1. Cs5LiFe2F12 (R-3m): r2SCAN+U ΔE_f -2.95 eV atom⁻¹